- S replacing Ni at the (101) twin boundary in NiSi with the MnP structure, solute on the most highly compressed Ni site, 1.01 nm² of boundary per solute atom: r²SCAN (remark: not checked against measurements) E_seg relative to a substitutional site in bulk NiSi (negative if bound) -1.48 eV